DFT results

Task: estimate the DFT (LDA) result for Ti₂VCu₃ in P3m1 (under an applied pressure of 6 GPa).
Answer: cell volume per atom 12 Å^3/atom

Q: What does PET-OMat-S (machine-learned potential) give for Ga₃PSb₂ in Imm2?
A: The cell volume per atom is 27 Å^3/atom.

Task: estimate the DFT-PBEsol result for Ga₇PAs₅Sb in R3m.
Answer: cell volume per atom 23 Å^3/atom

Q: What does DFT-r2SCAN give for EuOs4Sb12 in Im-3?
A: The cell volume per atom is 24 Å^3/atom.

Task: estimate the PET-OMat-S (machine-learned potential) result for PbSnTe2 in P4/mmm (+2.4% uniaxial strain along [001]).
Answer: cell volume per atom 35 Å^3/atom

Q: What does r²SCAN+D3(BJ) give for InGaSe₂Te in R3m?
A: The cell volume per atom is 25 Å^3/atom.

Q: What does DFT-r2SCAN give for Fe₂CrO₄ (chromium ferrite) in Imma?
A: The cell volume per atom is 10 Å^3/atom.

Task: estimate the DFT-PBEsol result for Ti3ZrSi4 in Pmmm (+1.6% biaxial strain in the (010) plane).
Answer: cell volume per atom 15 Å^3/atom

Task: estimate the DFT-PBEsol result for Sc₂GaAl₃N₆ in Cm (uniaxial strain ε = +2% along [001]).
Answer: cell volume per atom 12 Å^3/atom

Task: estimate the MACE-MPA-0 (machine-learned potential) result for Ta₃Ti₂C₅ in C2/m.
Answer: cell volume per atom 11 Å^3/atom

Q: What does CHGNet 0.3.0 (machine-learned potential) give for ZnNi₂O₄ spinel (under biaxial strain of -1% in the (111) plane)?
A: The cell volume per atom is 10 Å^3/atom.

Task: estimate the PET-OMAD-S (machine-learned potential) result for YScInN₃ in Cmmm.
Answer: cell volume per atom 13 Å^3/atom